Simulation summary

Task: estimate the r²SCAN result for Cu5GaSe6 (Fmm2).
Answer: plasma energy 2.75 eV, vF,rms 2.92 ×10⁵ m/s, ρλ 21.2 ×10⁻¹⁶ Ω m², lowest Drude plasma frequency 2.42 eV, ωp,max 3.06 eV and product of bulk resistivity and mean free path (ρ0λ) along the optimal axis 18.3 ×10⁻¹⁶ Ω m²